At the DFT (r2SCAN) level, Na2CeCu2Se4 in C2/m shows a nearest-neighbour Cu–Se distance of 2.44 Å, a nearest-neighbour Ce–Se distance of 2.86 Å and a nearest-neighbour Na–Se distance of 3.01 Å. At the DFT (r2SCAN) level, Tl2InAlF6 in R-3 shows a nearest-neighbour Al–F distance of 1.82 Å, a nearest-neighbour In–F distance of 2.67 Å and a nearest-neighbour Tl–F distance of 2.83 Å. At the DFT (r2SCAN) level, orthorhombic HfRh in Pnma, #62 shows a nearest-neighbour Hf–Rh distance of 2.59 Å. According to DFT (r2SCAN), monoclinic AuZnGa2 in P2_1/m, #11 has a nearest-neighbour Ga–Ga distance of 2.51 Å and a nearest-neighbour Au–Zn distance of 2.58 Å. At the r²SCAN+rVV10 level, rhombohedral Rb2MnNp3S8 in R3m, #160 shows a nearest-neighbour Mn–S distance of 2.60 Å, a nearest-neighbour Np–S distance of 2.68 Å and a nearest-neighbour Rb–S distance of 3.08 Å. According to DFT (r2SCAN), tetragonal FrAcF4 in P4/mmm, #123 has a nearest-neighbour Ac–F distance of 2.53 Å and a nearest-neighbour Fr–F distance of 3.08 Å. At the DFT (r2SCAN) level, tetragonal CoNi3Ga4 in I4/mmm, #139 shows a nearest-neighbour Ni–Ga distance of 2.48 Å and a nearest-neighbour Co–Ga distance of 2.49 Å. At the r²SCAN+rVV10 level, monoclinic K2CrNpTe4 in P2/m, #10 shows a nearest-neighbour Cr–Te distance of 2.88 Å, a nearest-neighbour Np–Te distance of 3.10 Å and a nearest-neighbour K–Te distance of 3.39 Å. According to DFT (r2SCAN), monoclinic Y4Si2C in C2/m, #12 has a nearest-neighbour Si–Si distance of 2.40 Å and a nearest-neighbour Y–C distance of 2.46 Å. At the DFT (r2SCAN) level, orthorhombic Sr2Ge3Si in Fmmm, #69 shows a nearest-neighbour Ge–Si distance of 2.42 Å and a nearest-neighbour Sr–Ge distance of 3.24 Å. At the r²SCAN+U level, trigonal USnCl6 in P-31c, #163 shows a nearest-neighbour U–Cl distance of 2.64 Å and a nearest-neighbour Sn–Cl distance of 2.84 Å. According to DFT (r2SCAN), monoclinic Zr2CoGe in P2_1/m, #11 has a nearest-neighbour Co–Ge distance of 2.49 Å and a nearest-neighbour Zr–Co distance of 2.64 Å. At the DFT (r2SCAN) level, hexagonal Zr3Ni2CuAl3 in P-62m, #189 shows a nearest-neighbour Cu–Al distance of 2.47 Å, a nearest-neighbour Ni–Al distance of 2.61 Å and a nearest-neighbour Zr–Ni distance of 2.73 Å. According to DFT (r2SCAN), orthorhombic Gd3BiO4Cl4 in Amm2, #38 has a nearest-neighbour Bi–O distance of 2.24 Å, a nearest-neighbour Gd–O distance of 2.27 Å and a nearest-neighbour Gd–Cl distance of 3.01 Å. According to DFT (r2SCAN), Mg14AgSn in P4/mmm has a nearest-neighbour Mg–Ag distance of 3.05 Å, a nearest-neighbour Mg–Mg distance of 3.08 Å and a nearest-neighbour Mg–Sn distance of 3.11 Å. At the DFT (r2SCAN) level, monoclinic Li3LaY2Se6 in C2/m, #12 shows a nearest-neighbour Li–Se distance of 2.76 Å, a nearest-neighbour Y–Se distance of 2.87 Å and a nearest-neighbour La–Se distance of 2.98 Å.